Computed values

Compound; System; Theory; Remark; Transition level above valence band of amorphous In2O3 (+5/+4) [eV]
substitutional N on an O site near the amorphous HfO2/amorphous In2O3 interface; at a depth of 5.5 Å in amorphous In2O3 from interface 1; HSE; "one site in one model; one charge is only metastable; the glass itself may hold the carrier; includes a wider rearrangement of the stack; a lower state of another sort isn't counted; an unsure charge correction; this method missed its lab check"; 2.55